Simulation summary

Within PET-MAD-S 1.6 (machine-learned potential), ZrTa2CN2 in I4mm is found to have a formation energy of -1.24 eV atom⁻¹.
Within DFT-PBEsol, BaCu in P63/mmc is found to have a formation energy of -0.04 eV atom⁻¹.